Simulation summary

crystal & system & functional & remark & ¹⁷O QCC (C_Q) [MHz] \\
\hline
amorphous In-Zn oxide (In:Zn = 1:5) & O atom (bonded to 3 In and 1 Zn at 1.96 to 2.44 Å), defect-free, quenched sample 5 & r2SCAN with semicore states & such values missed their lab check; a learned potential made the glass & 2.67 \\